First-principles data

Compound & Case & Functional & Remark & +1/0 CTL referenced to the 4H-SiC VBM [eV] & 0/-1 CTL referenced to the 4H-SiC VBM [eV] & -1/-2 CTL referenced to the 4H-SiC VBM [eV] \\
\hline
interstitial C near the SiO₂ interfaces with the +c and −c polar faces of 4H-SiC (interface model 3) & 1.9 Å into the 4H-SiC from interface 1, the Si face, (0001), of 4H-SiC against SiO2, bonded to 1 C + 2 Si at charge +2, bonded to 4 Si at charge -2 & DFT-r2SCAN & one site in one model; the defect moves or rebonds away from this site; its depth differs with its charge; the same calculation in HSE06 missed its lab check & 0.89 & 1.60 & 2.58 \\